With r2SCAN, we obtain for BiInTeO6 [P-31c] a computed bandgap energy of 2.63 eV.

With r2SCAN, we obtain for the (001) face of Ta4B4Sb [Immm] a WF of 4.35 eV.

Calculations on BaAuC6 [Pmm2] with r2SCAN+rVV10 yield a shear modulus of 66 GPa and an elastic modulus (E) of 164 GPa.

With r2SCAN+rVV10, we obtain for the (011) face of TlAsO4 [Cmcm] a surface energy σ of 0.84 J/m^2.

With r2SCAN, we obtain for Mn3FeCo4As2 [I4/mmm] a shear modulus of 58 GPa and an elastic modulus (E) of 151 GPa.

With r2SCAN, we obtain for the (111) face of TaZnGaAl [Pmmm] a surface energy σ of 0.92 J/m^2.

Calculations on TiO2(HF)·H2O [P-1] with r2SCAN+rVV10 yield an atomic volume of 8.6 A^3/atom.

With r2SCAN, we obtain for the (110) face of Ir2TaO6 [P4_2/mnm] a WF of 5.72 eV.